gaseous GeH3(NEt2), name: (diethylamino)germane by binary-encounter-Bethe (BEB) theory on Hartree-Fock orbitals with an ωB97M-V threshold (remark: not checked against measurements) => total electron-impact ionization cross section at 10 eV 0.371 Å², total electron-impact ionization cross section at 12 eV 0.732 Å², total electron-impact ionization cross section at 15 eV 2.23 Å², total electron-impact ionization cross section at 20 eV 6.05 Å², total electron-impact ionization cross section at 30 eV 11.8 Å², total electron-impact ionization cross section at 50 eV 16.4 Å²
gaseous Ga(EtCp), name: (ethylcyclopentadienyl)gallium by binary-encounter-Bethe (BEB) theory on Hartree-Fock orbitals with an ωB97M-V threshold (remark: not checked against measurements) => total electron-impact ionization cross section at 10 eV 0.878 Å², total electron-impact ionization cross section at 12 eV 2.13 Å², total electron-impact ionization cross section at 15 eV 4.02 Å², total electron-impact ionization cross section at 20 eV 7.97 Å², total electron-impact ionization cross section at 30 eV 13.7 Å², total electron-impact ionization cross section at 50 eV 18.4 Å²
gaseous Ru(O2CH), name: (formato)ruthenium by binary-encounter-Bethe (BEB) theory on Hartree-Fock orbitals with an ωB97M-V threshold (remark: not checked against measurements; Hartree-Fock's electronic state may differ from DFT's) => total electron-impact ionization cross section at 10 eV 0.213 Å², total electron-impact ionization cross section at 12 eV 0.675 Å², total electron-impact ionization cross section at 15 eV 1.91 Å², total electron-impact ionization cross section at 20 eV 4.00 Å², total electron-impact ionization cross section at 30 eV 7.06 Å², total electron-impact ionization cross section at 50 eV 9.72 Å²
gaseous PH(SiH3), name: hydrido(silyl)phosphorus by binary-encounter-Bethe (BEB) theory on Hartree-Fock orbitals with an ωB97M-V threshold (remark: not checked against measurements) => total electron-impact ionization cross section at 10 eV 0.171 Å², total electron-impact ionization cross section at 12 eV 0.754 Å², total electron-impact ionization cross section at 15 eV 2.07 Å², total electron-impact ionization cross section at 20 eV 4.32 Å², total electron-impact ionization cross section at 30 eV 7.13 Å², total electron-impact ionization cross section at 50 eV 8.74 Å²
gaseous ZnMe(SiMe3), name: methyl(trimethylsilyl)zinc by binary-encounter-Bethe (BEB) theory on Hartree-Fock orbitals with an ωB97M-V threshold (remark: not checked against measurements) => total electron-impact ionization cross section at 10 eV 0.425 Å², total electron-impact ionization cross section at 12 eV 1.08 Å², total electron-impact ionization cross section at 15 eV 2.81 Å², total electron-impact ionization cross section at 20 eV 7.12 Å², total electron-impact ionization cross section at 30 eV 13.0 Å², total electron-impact ionization cross section at 50 eV 17.6 Å²
gaseous Se(OEt), name: ethoxoselenium by binary-encounter-Bethe (BEB) theory on Hartree-Fock orbitals with an ωB97M-V threshold (remark: not checked against measurements) => total electron-impact ionization cross section at 10 eV 0.189 Å², total electron-impact ionization cross section at 12 eV 0.700 Å², total electron-impact ionization cross section at 15 eV 1.68 Å², total electron-impact ionization cross section at 20 eV 3.86 Å², total electron-impact ionization cross section at 30 eV 7.14 Å², total electron-impact ionization cross section at 50 eV 9.90 Å²
gaseous WOS, name: oxosulfidotungsten by binary-encounter-Bethe (BEB) theory on Hartree-Fock orbitals with an ωB97M-V threshold (remark: not checked against measurements; Hartree-Fock's electronic state may differ from DFT's; a ground state's spin is unsure; spin-contaminated) => total electron-impact ionization cross section at 10 eV 0.354 Å², total electron-impact ionization cross section at 12 eV 1.05 Å², total electron-impact ionization cross section at 15 eV 2.53 Å², total electron-impact ionization cross section at 20 eV 4.91 Å², total electron-impact ionization cross section at 30 eV 7.76 Å², total electron-impact ionization cross section at 50 eV 9.74 Å²
gaseous TaCl2, name: tantalum dichloride by binary-encounter-Bethe (BEB) theory on Hartree-Fock orbitals with an ωB97M-V threshold (remark: not checked against measurements; Hartree-Fock's electronic state may differ from DFT's; a ground state's spin is unsure) => total electron-impact ionization cross section at 10 eV 0.637 Å², total electron-impact ionization cross section at 12 eV 1.26 Å², total electron-impact ionization cross section at 15 eV 2.84 Å², total electron-impact ionization cross section at 20 eV 5.81 Å², total electron-impact ionization cross section at 30 eV 9.21 Å², total electron-impact ionization cross section at 50 eV 11.5 Å²
gaseous Al(CH2Ph)Cl2, name: (benzyl)dichloroaluminium by binary-encounter-Bethe (BEB) theory on Hartree-Fock orbitals with an ωB97M-V threshold (remark: not checked against measurements) => total electron-impact ionization cross section at 10 eV 0.361 Å², total electron-impact ionization cross section at 12 eV 1.10 Å², total electron-impact ionization cross section at 15 eV 3.31 Å², total electron-impact ionization cross section at 20 eV 8.50 Å², total electron-impact ionization cross section at 30 eV 15.9 Å², total electron-impact ionization cross section at 50 eV 22.0 Å²
gaseous As(tBu), name: (tert-butyl)arsenic by binary-encounter-Bethe (BEB) theory on Hartree-Fock orbitals with an ωB97M-V threshold (remark: not checked against measurements) => total electron-impact ionization cross section at 10 eV 0.572 Å², total electron-impact ionization cross section at 12 eV 1.46 Å², total electron-impact ionization cross section at 15 eV 2.93 Å², total electron-impact ionization cross section at 20 eV 6.24 Å², total electron-impact ionization cross section at 30 eV 10.9 Å², total electron-impact ionization cross section at 50 eV 14.4 Å²
gaseous InMe3(OH2), name: aquatrimethylindium by binary-encounter-Bethe (BEB) theory on Hartree-Fock orbitals with an ωB97M-V threshold (remark: not checked against measurements) => total electron-impact ionization cross section at 10 eV 0.487 Å², total electron-impact ionization cross section at 12 eV 1.23 Å², total electron-impact ionization cross section at 15 eV 2.69 Å², total electron-impact ionization cross section at 20 eV 6.16 Å², total electron-impact ionization cross section at 30 eV 11.0 Å², total electron-impact ionization cross section at 50 eV 15.1 Å²
gaseous SiH3I, name: iodosilane by binary-encounter-Bethe (BEB) theory on Hartree-Fock orbitals with an ωB97M-V threshold (remark: not checked against measurements) => total electron-impact ionization cross section at 10 eV 0.125 Å², total electron-impact ionization cross section at 12 eV 1.01 Å², total electron-impact ionization cross section at 15 eV 2.64 Å², total electron-impact ionization cross section at 20 eV 5.20 Å², total electron-impact ionization cross section at 30 eV 8.20 Å², total electron-impact ionization cross section at 50 eV 9.85 Å²
gaseous FeI2(CO)4, name: tetracarbonyldiiodoiron by binary-encounter-Bethe (BEB) theory on Hartree-Fock orbitals with an ωB97M-V threshold (remark: not checked against measurements; Hartree-Fock's electronic state may differ from DFT's) => total electron-impact ionization cross section at 10 eV 0.774 Å², total electron-impact ionization cross section at 12 eV 2.81 Å², total electron-impact ionization cross section at 15 eV 5.81 Å², total electron-impact ionization cross section at 20 eV 9.65 Å², total electron-impact ionization cross section at 30 eV 16.0 Å², total electron-impact ionization cross section at 50 eV 21.2 Å²
gaseous RhF(CO)2, name: dicarbonylfluororhodium by binary-encounter-Bethe (BEB) theory on Hartree-Fock orbitals with an ωB97M-V threshold (remark: not checked against measurements; Hartree-Fock's electronic state may differ from DFT's) => total electron-impact ionization cross section at 10 eV 0.0339 Å², total electron-impact ionization cross section at 12 eV 0.230 Å², total electron-impact ionization cross section at 15 eV 0.865 Å², total electron-impact ionization cross section at 20 eV 2.40 Å², total electron-impact ionization cross section at 30 eV 5.68 Å², total electron-impact ionization cross section at 50 eV 8.98 Å²
gaseous Ge(O)H, name: hydridooxogermanium by binary-encounter-Bethe (BEB) theory on Hartree-Fock orbitals with an ωB97M-V threshold (remark: not checked against measurements; its ionization threshold is unsure) => total electron-impact ionization cross section at 10 eV 0.0288 Å², total electron-impact ionization cross section at 12 eV 0.413 Å², total electron-impact ionization cross section at 15 eV 0.993 Å², total electron-impact ionization cross section at 20 eV 2.09 Å², total electron-impact ionization cross section at 30 eV 3.62 Å², total electron-impact ionization cross section at 50 eV 4.73 Å²
gaseous SnMe3Br, name: bromotrimethyltin by binary-encounter-Bethe (BEB) theory on Hartree-Fock orbitals with an ωB97M-V threshold (remark: not checked against measurements) => total electron-impact ionization cross section at 10 eV 0.122 Å², total electron-impact ionization cross section at 12 eV 0.987 Å², total electron-impact ionization cross section at 15 eV 3.00 Å², total electron-impact ionization cross section at 20 eV 7.17 Å², total electron-impact ionization cross section at 30 eV 12.6 Å², total electron-impact ionization cross section at 50 eV 16.5 Å²
gaseous AlCl(SH), name: chloro(sulfanyl)aluminium by binary-encounter-Bethe (BEB) theory on Hartree-Fock orbitals with an ωB97M-V threshold (remark: not checked against measurements) => total electron-impact ionization cross section at 10 eV 0.299 Å², total electron-impact ionization cross section at 12 eV 0.816 Å², total electron-impact ionization cross section at 15 eV 2.29 Å², total electron-impact ionization cross section at 20 eV 4.99 Å², total electron-impact ionization cross section at 30 eV 8.09 Å², total electron-impact ionization cross section at 50 eV 10.1 Å²
gaseous ZnCl(OiPr), name: chloro(isopropoxo)zinc by binary-encounter-Bethe (BEB) theory on Hartree-Fock orbitals with an ωB97M-V threshold (remark: not checked against measurements) => total electron-impact ionization cross section at 10 eV 0.0174 Å², total electron-impact ionization cross section at 12 eV 0.234 Å², total electron-impact ionization cross section at 15 eV 1.42 Å², total electron-impact ionization cross section at 20 eV 4.54 Å², total electron-impact ionization cross section at 30 eV 9.20 Å², total electron-impact ionization cross section at 50 eV 13.5 Å²
gaseous MoCl5, name: molybdenum pentachloride by binary-encounter-Bethe (BEB) theory on Hartree-Fock orbitals with an ωB97M-V threshold (remark: not checked against measurements; its ionization threshold is unsure; Hartree-Fock's electronic state may differ from DFT's) => total electron-impact ionization cross section at 10 eV 0.0355 Å², total electron-impact ionization cross section at 12 eV 0.205 Å², total electron-impact ionization cross section at 15 eV 1.69 Å², total electron-impact ionization cross section at 20 eV 6.14 Å², total electron-impact ionization cross section at 30 eV 12.3 Å², total electron-impact ionization cross section at 50 eV 17.3 Å²
gaseous In(vinyl)3, name: trivinylindium by binary-encounter-Bethe (BEB) theory on Hartree-Fock orbitals with an ωB97M-V threshold (remark: not checked against measurements) => total electron-impact ionization cross section at 10 eV 0.260 Å², total electron-impact ionization cross section at 12 eV 1.64 Å², total electron-impact ionization cross section at 15 eV 3.85 Å², total electron-impact ionization cross section at 20 eV 7.75 Å², total electron-impact ionization cross section at 30 eV 13.4 Å², total electron-impact ionization cross section at 50 eV 18.0 Å²
gaseous MoH(CO)3, name: tricarbonylhydridomolybdenum by binary-encounter-Bethe (BEB) theory on Hartree-Fock orbitals with an ωB97M-V threshold (remark: not checked against measurements; Hartree-Fock's electronic state may differ from DFT's) => total electron-impact ionization cross section at 10 eV 0.325 Å², total electron-impact ionization cross section at 12 eV 1.05 Å², total electron-impact ionization cross section at 15 eV 2.25 Å², total electron-impact ionization cross section at 20 eV 4.35 Å², total electron-impact ionization cross section at 30 eV 8.34 Å², total electron-impact ionization cross section at 50 eV 11.9 Å²
gaseous Si(CH2tBu)(OMe)3, name: trimethoxy(neopentyl)silane by binary-encounter-Bethe (BEB) theory on Hartree-Fock orbitals with an ωB97M-V threshold (remark: not checked against measurements) => total electron-impact ionization cross section at 10 eV 0.0205 Å², total electron-impact ionization cross section at 12 eV 0.258 Å², total electron-impact ionization cross section at 15 eV 2.13 Å², total electron-impact ionization cross section at 20 eV 7.64 Å², total electron-impact ionization cross section at 30 eV 16.9 Å², total electron-impact ionization cross section at 50 eV 25.4 Å²
gaseous SnMe(vinyl), name: methyl(vinyl)tin by binary-encounter-Bethe (BEB) theory on Hartree-Fock orbitals with an ωB97M-V threshold (remark: not checked against measurements) => total electron-impact ionization cross section at 10 eV 0.657 Å², total electron-impact ionization cross section at 12 eV 1.73 Å², total electron-impact ionization cross section at 15 eV 3.30 Å², total electron-impact ionization cross section at 20 eV 6.18 Å², total electron-impact ionization cross section at 30 eV 9.86 Å², total electron-impact ionization cross section at 50 eV 12.3 Å²
gaseous SiF3(StBu), name: (tert-butanethiolato)trifluorosilane by binary-encounter-Bethe (BEB) theory on Hartree-Fock orbitals with an ωB97M-V threshold (remark: not checked against measurements) => total electron-impact ionization cross section at 10 eV 0.0288 Å², total electron-impact ionization cross section at 12 eV 0.372 Å², total electron-impact ionization cross section at 15 eV 1.42 Å², total electron-impact ionization cross section at 20 eV 4.49 Å², total electron-impact ionization cross section at 30 eV 10.3 Å², total electron-impact ionization cross section at 50 eV 15.8 Å²